Formula; Space group; System; Method; Volume [Å³ per atom]
VWMo2S8; P3m1; -; PBE+D3(BJ); 17.1
Ru2GaP; P2_1; -; DFT (PBEsol); 13.5
TiPtSe4; P-3m1; +2% (0001) biaxial strain; rev-vdW-DF2; 21.9
CoPt2NiAl4; Pm; -; SevenNet-l3i5 (machine-learned potential); 13.5